Calculated properties

[BEEF-vdW] Sc4AsTe3 (Cmmm), Al substituting for As, 1 in 4 (remark: doubtful: it includes the strain energy of another functional's geometry): substitutional energy = 2.42 eV
[BEEF-vdW] O4 Pt1 Sn1(100) surface (Cmmm, orthorhombic), 16.3 Å film: surface energy σ = 1.39 J m⁻²